Computed values

| Crystal | System | Functional | Remark | Energy of reaction per attached molecule starting from the unfunctionalised substrate and the gas (negative if downhill) [eV] |
|---|---|---|---|---|
| pristine Al(111) | ordered monolayer of the carboxylic acid C3H6O2 (R-COOH → RCOO* + ½ H2, R = ethyl), coverage 4.84 molecules nm⁻², 1 per surface cell | optB88-vdW on rev-vdW-DF2 geometries | not checked against measurements; a thicker slab binds a little more weakly | -2.15 |